Calculated properties

crystal & case & theory & remark & result \\
\hline
HfO₂ (monoclinic, (001) orientation) on SiO₂ (amorphous) & Hf atom (bonded to 5 O at 2.00 to 2.63 Å and 1 Hf at 3.24 Å; 1.7 Å from the defect's centre; 1.1 Å into the monoclinic HfO2 from the interface) at an O vacancy (charge 0; 0.7 Å into the monoclinic HfO2 from the interface) in a stack & PBEsol ΔSCF on HSE06 geometries & atoms' shifts narrowly missed their lab check; one small model of the interface; the frozen core made Hf's shifts 21% too large in test molecules & Hf 4f binding energy shift with respect to the average peak position within the monoclinic HfO₂ without the defect -0.50 eV; Hf 4f ΔBE, initial-state part (ref. mean line inside defect-free m-HfO₂) -0.17 eV; core-hole screening contribution to the Hf 4f binding energy shift, referenced to the average over interior sites of defect-free m-HfO₂ -0.33 eV \\
orthorhombic-phase (100) Hf₀.₅Zr₀.₅O₂ on top of a-SiO₂ & Hf atom (bonded to 6 O at 1.94 to 2.56 Å; 2.5 Å from the defect's centre; 1.3 Å into the orthorhombic Hf0.5Zr0.5O2 from the interface) at an O vacancy (charge 0; 3.0 Å into the orthorhombic Hf0.5Zr0.5O2 from the interface) in a stack & HSE06 ΔSCF & atoms' shifts narrowly missed their lab check; one small model of the interface; the alloy is an ordered stand-in; the frozen core made Hf's shifts 21% too large in test molecules & change in the same atom's Hf 4f binding energy on introducing the defect -0.66 eV \\
amorphous HfO₂/amorphous InGaZnO₄ heterostructure & Hf atom (bonded to 6 O at 1.98 to 2.34 Å; 2.3 Å from the defect's centre; 0.8 Å into the amorphous HfO2 from the interface) at an O vacancy (charge 0; 1.9 Å into the amorphous HfO2 from the interface) in a stack & PBEsol ΔSCF on HSE06 geometries & atoms' shifts narrowly missed their lab check; one small model of the interface; includes a wider rearrangement of the stack; atoms move off their sites; the carrier is trapped on other atoms nearby; the frozen core made Hf's shifts 21% too large in test molecules & Hf 4f core-electron binding energy shift (ΔCEBE), zeroed at the interior average of the amorphous HfO₂ film without the defect -0.39 eV; initial-state term of the Hf 4f XPS chemical shift, measured from the mean peak position within the amorphous HfO₂ layer of the model without the defect -0.39 eV; final-state contribution to the Hf 4f core-level shift relative to the mean line inside defect-free amorphous HfO₂ 0.00 eV \\